Computed values

DD-PBE0 on HSE06 geometries gives Cl on O's site next to interstitial F in monoclinic ZrO2 [P21/c] (charge -1, spin 1/2, on the O site with 3 Zr at a mean 2.09 Å, about C1 symmetry, nucleus: Zr with 7 O at 2.05 to 2.28 Å, 5.63 Å from the atom with the most spin) (remark: hardly checked against measurements for such a metal; much of the isotropic part may be the PAW potential's error; the isotropic part is numerically unsure by about 3 MHz; the orbital term is left out, and may be large; the isotropic part lacks core polarization) an isotropic component of the ⁹¹Zr hyperfine tensor of -4.45 MHz. DD-PBE0 on HSE06 geometries predicts that Ta_Hf in ordered Hf₀.₅Zr₀.₅O₂ [Pc] (polar orthorhombic phase, Hf and Zr in alternate (001) planes, charge -2, spin 1/2, about C1 symmetry, nucleus: Zr with 7 O at 2.04 to 2.25 Å, 3.4 Å from the atom with the most spin) (remark: hardly checked against measurements for such a metal; this charge is never the stable one; the isotropic part is numerically unsure by about 3 MHz; the isotropic part lacks core polarization) has an isotropic component of the ⁹¹Zr hyperfine tensor of -13.7 MHz.